Simulation summary

r2SCAN + Landauer transport run on N segregated at the fcc Ir Σ5 (210)[001] symmetric tilt GB, interstitial impurity, 1.21 impurity atoms per nm² (remark: this method missed its lab check on pure metals' clean boundaries; may not be converged) finished: segregation-induced change in GB specific resistance = 0.055 fΩ m², areal resistance = 0.512 fΩ m², electron reflection coefficient R (mean) = 51.3 %, G/A (Landauer) = 1.000 ×10¹⁵ S/m²
r2SCAN meta-GGA run on In-Zn-O in the amorphous phase (In:Zn at. ratio 1:1), H atom (of a hydroxyl; nearest O at 0.976 and 2.06 Å; its O has Zn at 1.96 Å (which has 5 O), Zn at 2.05 Å (4 O), In at 2.25 Å (5 O)) at interstitial H (charge +1; as a hydroxyl; nearest metals Zn at 2.3 Å, Zn at 2.5 Å, In at 2.7 Å, Zn at 2.7 Å and In at 2.9 Å) (remark: such values missed their lab check, which had only other elements; a learned potential made the glass; includes a lasting rearrangement of the glass) finished: nuclear quadrupole coupling constant C_Q of ²H = 0.265 MHz, quadrupolar asymmetry = 0.02
HSE06 hybrid DFT run on AlN, hydrogen-oxygen pair (H(i)–O(N)), lowest-energy structure taken separately for each charge (remark: not checked against measurements) finished: Ω_rel at q = 0 = 2.3 Å^3, rate of change of formation energy with (001) in-plane biaxial tensile strain at charge 0 = -2 meV/%, slope of defect formation energy vs. axial tensile strain, uniaxial stress in the [100] direction, q = 0 = -1 meV/%
rev-vdW-DF2//r2SCAN+rVV10 run on Hf(NMe2)4 adsorbed on hydroxylated monoclinic HfO2(001), with 7.6 bridging OH per nm², coverage 0.95 per nm², reacted: HfC8H25N4 (with H from the surface, on Hf and O) (remark: not checked against measurements; other products may be lower) finished: reactive adsorption energy relative to the gas-phase molecule (negative = exothermic) = -2.37 eV
PBE0-D3(BJ)/SMD//B3LYP-D4 run on Si(OSiH3)2Cl–OSiH3 + H2O (aqueous Si–O cleavage, SiO2 cluster model), microsolvated by 3 additional waters, in pure water, associative channel (remark: this method missed its lab check) finished: Gibbs free energy barrier at 25 °C (largest rise from the reactants or any preceding minimum) = 64.5 kJ/mol, log10(k_Eyring/s⁻¹) per bond at 25 °C in pure water = 1.5
rev-vdW-DF2 run on Co(CO)2(NO) adsorbed on Co/Si-terminated CoSi(100) (remark: some starts fell apart, so it may be short-lived) finished: net Bader charge of the adsorbate = -0.56 e, adsorbate-induced work function change, one adsorbate per 1.17 nm² = 0.67 eV, highest harmonic vibrational frequency of the adsorbate = 2002 cm⁻¹
LAK on r2SCAN geometries run on amorphous In-Ga oxide (In:Ga = 1:1), O atom (bonded to 1 In and 2 Ga at 1.86 to 2.20 Å), defect-free, quenched sample 4 (remark: such values missed their lab check; a learned potential made the glass) finished: ¹⁷O C_Q = 5.46 MHz
r2SCAN on r2SCAN+rVV10 geometries run on amorphous SiO2 of low density, one H2O molecule, at one cell's bottleneck, centred 3.12 Å from the nearest atom of the undisturbed glass, closest contact H to O 2.25 Å (remark: not checked against measurements; the glass is a bond-switching model; a lower path may be missing) finished: percolation barrier for permeation through the glass, measured from the free gas = -0.16 eV, diffusion barrier (highest point on the lowest-barrier path through the glass, relative to the lowest-energy site) = 0.19 eV
HSE06 ΔSCF on r2SCAN+rVV10 geometries run on amorphous Al2O3 with 7.2 OH per nm², Cl atom (bonded to Si) of intact adsorbed Si(nPr)Cl3, coverage 0.90 per nm² (remark: not checked against measurements; one small patch, and a learned potential made the glass; the surface is metastable, as it has a lower form; at best metastable, as a reacted form is lower; a bond of the surface opens) finished: core-level Cl 2p3/2 binding-energy shift (relative to Cl bonded to Si in gaseous Si(nPr)Cl3) = -1.25 eV
RPBE//rev-vdW-DF2 run on the reaction CpH* → (Cp)* + H* on Al-terminated Al3Ta(110) (remark: not checked against measurements) finished: reaction energy with each species adsorbed separately = -0.13 eV
ωB97M-V//ωB97X-D3(BJ) run on gas-phase protolysis Ru(C2H5)Cp(CO)2 + CH3OH → Ru(CH3O)Cp(CO)2 + C2H6 finished: transmission coefficient κ (Eckart tunneling, highest TS, 100 °C) = 2.1, transmission coefficient κ (Eckart tunneling, highest TS, 200 °C) = 1.6, transmission coefficient κ (Eckart tunneling, highest TS, 300 °C) = 1.3, transmission coefficient κ (Eckart tunneling, highest TS, 400 °C) = 1.2
scalar-relativistic MP2 run on two-atom system of uncharged He and Bi in free space, lowest state found, referenced to the free atoms (remark: not checked against measurements; lacks spin-orbit coupling, which matters here) finished: interaction energy at a separation of 0.6 Å = 176.4 eV, interaction energy at a separation of 0.7 Å = 109.7 eV, interaction energy at a separation of 0.8 Å = 70.10 eV, interaction energy at a separation of 0.9 Å = 45.33 eV, interaction energy at a separation of 1 Å = 29.61 eV, interaction energy at a separation of 1.1 Å = 19.61 eV
r2SCAN meta-GGA run on tetragonal AlTi (P4/mmm), unsupported (001) film with a thickness of 0.61 nm, made, indices of the four-atom cell, 3 atomic layers, both faces Al-terminated, 300 K, current along [100] (remark: not checked against measurements) finished: G_ball/W (ΔEF = -0.2 eV) = 4.70 G₀/nm, G_ball/W (ΔEF = -0.1 eV) = 3.59 G₀/nm, G_ball/W (ΔEF = +0.1 eV) = 2.23 G₀/nm, G_ball/W (ΔEF = +0.2 eV) = 3.23 G₀/nm
transition-state theory on rev-vdW-DF2//r2SCAN+rVV10 run on a-Si3N4 with 4.3 NH2/nm² and 4.3 NH/nm², reaction Mo(PhEt)2 → Mo(PhEt)* + PhEt (Mo(PhEt)2 = bis(ethylbenzene)molybdenum) at a full inhibitor layer of acetylacetone (enol) (bound by Hacac + NH2* → C5H7O2* + NH3; 3.4 per nm²), less one molecule per cell,, supercell area 1.16 nm², p_gas = 10 Pa (remark: not checked against measurements; crowded by its periodic images; from a constrained structure, not a true saddle; its edge-sharing tetrahedra may be unusually reactive; one patch of a glass that a learned potential made; the slab has a lower form; the true top may be higher; with estimated vibrations) finished: log10 of net reaction events per site per second at 150 °C, disregarding competing reactions = -36.3, log10 of net reaction events per site per second at 250 °C, disregarding competing reactions = -30.1, log10 of net reaction events per site per second at 350 °C, disregarding competing reactions = -25.8
r2SCAN meta-GGA run on Si vacancy with added 3 H near the interface of SiO2 on Si(001) (model 3), 3.4 Å deep in Si, measured from interface 1 (remark: one site in one model; this method missed its lab check) finished: r(Si-H) at charge 0 = 1.491 Å, harmonic Si-H stretch wavenumber, charge state 0 = 2150 cm⁻¹, Si-H stretch wavenumber with anharmonic correction, charge 0 = 2067 cm⁻¹, harmonic Si–deuterium stretch wavenumber, q = 0 = 1547 cm⁻¹, anharmonic Si-D stretching frequency, charge state 0 = 1504 cm⁻¹
PBE0-D3(BJ)//ωB97X-D3(BJ) run on gas-phase dissociation GaH2(NMe3) → GaH2 + NMe3 (remark: not checked against measurements) finished: bond dissociation energy at 0 K = 0.91 eV
rev-vdW-DF2//r2SCAN+rVV10 run on Ru (0001), bare, reaction [C2H3O2]* + Hf(MeCp)2Me(OMe) → Me* + [C2H3O2]Hf(MeCp)2(OMe)* (Hf(MeCp)2Me(OMe) = methoxo(methyl)bis(methylcyclopentadienyl)hafnium) at a full inhibitor layer of acetic acid (bound by AcOH → C2H3O2* + ½ H2; 7.6 per nm²), less one molecule per cell,, cell footprint 1.57 nm² (remark: not checked against measurements) finished: E(adsorbed products) − E(separated reactants) = -0.86 eV
r2SCAN meta-GGA run on monoclinic Al7ScN8 (Cm), ruthenium incorporated on the scandium sublattice, ordered phase of the alloy (remark: this charge state isn't settled) finished: shortest Ru–N bond length, q = -1 = 2.05 Å, ruthenium displacement from the lattice site in the -1 charge state = 0.31 Å
r2SCAN+rVV10 run on polar o-ZrO2 co-doped on the cation sublattice with Ca (3.12%) and Mo (3.12%), 0 GPa, one Zr30CaMoO64 quasirandom supercell, spatially uniform +P to −P switching, cross-plane oxygen motion through Pbcm finished: average anion displacement relative to the cations = 0.707 Å, path-averaged Z* per anion = -2.02 e
r2SCAN+rVV10 run on clean GaAs(110), reaction Mg(C5H5)2(g) → MgC5H5* + C5H5* (dissociative adsorption; MgC5H5 goes to the Ga atom and C5H5 to the As atom) at two top atoms that surface each other across a trough (bare Ga and bare As), 1.35 nm² cell finished: product-state bond length of the newly formed Mg–Ga bond = 2.65 Å, product-state bond length of the newly formed C–As bond = 2.01 Å
r2SCAN meta-GGA run on tetragonal Ti2N (P42/mnm), tantalum diffusion by exchange with a vacancy, replacing titanium, with a titanium-site vacancy as its partner finished: magnetic moment of Ta in the lowest-energy state = 0.0 μB, defect relaxation volume in the ground state = -1.4 Å^3, shortest Ta-N distance in the lowest-energy state = 2.10 Å
HSE06 at r2SCAN's lattice run on 4H-SiC (P63mc), C on Si's site next to interstitial C, 4H polytype, charge -1, Cs symmetry, local vibrational mode: the 2nd highest of 2 finished: ν_harm = 1113 cm⁻¹
harmonic transition-state theory on r2SCAN+rVV10//rev-vdW-DF2 run on the reaction CH3I* → CH3* + I* on Si-terminated PtSi(011) (axes b < a < c) (remark: the same calculation in rev-vdW-DF2 missed its lab check on barriers) finished: base-10 logarithm of the forward reaction rate constant in s⁻¹ at 200 °C = 7.6, base-10 logarithm of the forward reaction rate constant in s⁻¹ at 300 °C = 8.4, base-10 logarithm of the forward reaction rate constant in s⁻¹ at 400 °C = 8.9, 300 °C reverse rate constant per site at unit coverages, log10(k/s⁻¹) = -13.6, reactive sticking coefficient at 300 °C (log10) = -1.1
r2SCAN meta-GGA run on a regular In-O bond near the interface of amorphous SiO2 on amorphous InGaZnO4 (model 2), 0.4 Å into the amorphous SiO2 from interface 1, total charge 0, reaction: In-O + NH3 → In-NH2 + H-O (remark: one path at one site in one model; the bonds that change differ from those named; may include a change elsewhere in the stack; only H's modes are counted, with one too many at the saddle; not checked against measurements) finished: ZPE correction to Ea,fwd with ordinary hydrogen (protium) = -0.032 eV, ZPE correction to the forward barrier (D) = -0.023 eV, zero-point correction to the reverse barrier with hydrogen = -0.008 eV, ZPE correction to the reverse activation energy (D) = -0.005 eV, ZPE(final state) − ZPE(initial state), H isotope = -0.025 eV, zero-point vibrational energy (ZPVE) correction to the energy of reaction, deuterium case = -0.017 eV